Computed values

| formula | space group | case | functional | remark | formation enthalpy [eV] |
|---|---|---|---|---|---|
| MgZn2S2Te | P3m1 | neutral magnesium vacancy defect (VMg), 54-site supercell, all Δμ = 0 relative to the elemental phases | AM05 | doubtful: it includes the strain energy of another functional's geometry | 3.88 |
| TaAl2C2 | P63/mmc | neutral carbon vacancy defect (VC), 40-site supercell, all Δμ = 0 relative to the elemental phases | PET-MAD-S 1.6 (machine-learned potential) | - | 0.52 |